{"compound": "wurtzite-type AlN(0001) capacitor with Ti-terminated TiN(111) electrodes at zero bias", "system": "8 cation planes thick, rock-salt TiN strained to fit the film, abrupt single-domain model, with 2/3 N added for each outermost cation at its top interface, polarized away from the top interface, at the interface that the polarization points away from", "method": "r²SCAN+rVV10", "remark": "not checked against measurements; an electrode reconstructed", "areal density of contacts from the film's N to the electrode's Ti [per nm²]": 36.0, "shortest length of contacts from the film's N to the electrode's Ti [Å]": 1.84, "mean length of contacts from the film's N to the electrode's Ti [Å]": 1.99, "areal density of contacts from the film's Al to the electrode's Ti [per nm²]": 12.0, "shortest length of contacts from the film's Al to the electrode's Ti [Å]": 2.61, "mean length of contacts from the film's Al to the electrode's Ti [Å]": 2.71}